Task: estimate the r2SCAN+U result for Ag6V2F9 [P-1].
Answer: density 6.38 g/cm³, energy above competing phases 33 meV/atom and states at Fermi level 0.18 per eV per atom

Q: What does r2SCAN meta-GGA give for Na4FeO3 [Cc]?
A: The density is 2.78 g/cm³, the energy above competing phases is -1 meV/atom and the cohesive energy is 3.67 eV/atom.
In experiments on it, the density is 2.75 g/cm³ (single crystal).

Task: estimate the r2SCAN+D4 result for HgTe [R-3m].
Answer: density 7.72 g/cm³ and states at Fermi level 0.036 per eV per atom
Experimentally, HgTe (F-43m) has a density of 8.1 g/cm³.

Task: estimate the r2SCAN meta-GGA result for W4ReSi3 [I4/mcm].
Answer: density 14.78 g/cm³, energy above competing phases 78 meV/atom, cohesive energy 6.82 eV/atom and states at Fermi level 0.64 per eV per atom

Task: estimate the r2SCAN+rVV10 result for cesium magnesium ferrocyanide [Fm-3m].
Answer: density 3.02 g/cm³, energy above competing phases -13 meV/atom and cohesive energy 5.64 eV/atom

Task: estimate the r2SCAN+rVV10 result for CdI2-type ferrous bromide.
Answer: density 4.79 g/cm³, energy above competing phases -98 meV/atom and cohesive energy 3.33 eV/atom
Experimentally, it has a density of 4.636 g/cm³ (298 K) and a cohesive energy of 3.09 eV per atom (heats of formation).

Task: estimate the r2SCAN+U result for cobalt zirconium hexafluoride [P-1].
Answer: density 3.67 g/cm³ and energy above competing phases 20 meV/atom

Task: estimate the r2SCAN+rVV10 result for Ir3TeIBr6 [R3m].
Answer: density 7.23 g/cm³, energy above competing phases 34 meV/atom and cohesive energy 3.56 eV/atom